the gas-phase dissociative electron attachment e⁻ + MnCl(CO)2 → Mn(CO)2⁻ + Cl / B2GP-PLYP-D3(BJ)//ωB97X-D3(BJ) (remark: not checked against measurements; spin-contaminated; a ground state's spin is unsure) / thermochemical threshold energy at 0 K 3.60 eV
gas-phase dissociative ionization e⁻ + SiH2MeCl → SiH2Cl⁺ + CH3 + 2 e⁻ / ωB97M-V//ωB97X-D3(BJ) (remark: not checked against measurements) / thermochemical threshold energy at 0 K 11.69 eV